formula & space group & system & theory & remark & (+/0) level relative to the valence band maximum [eV] & (+/0) level's depth below the conduction band minimum [eV] \\
\hline
MgZn3Se4 & P-43m & Zn-site vanadium, chemically ordered alloy & r2SCAN with HSE06 band edges & less sure for a partly filled d or f shell; the host's gap may be too narrow; this method missed its lab check & 1.61 & 1.03 \\